DFT results

HSEsol gives PbRuO<sub>3</sub> (P2<sub>1</sub>/m, No. 11) a Debye temperature (elastic) of 299.0 K.